DFT results

GeVO(PO4) in No. 2 by r2SCAN+U -> density of states effective mass for electrons 20 mₑ, effective DOS N_c (T = 300 K) 2.2e+21 per cm³, energy separation to the next conduction band of the same spin 0.10 eV, m_h* 8.6 mₑ, hole DOS effective mass 8.5 mₑ, hole effective density of states (Nv) at 300 K 6.2e+20 per cm³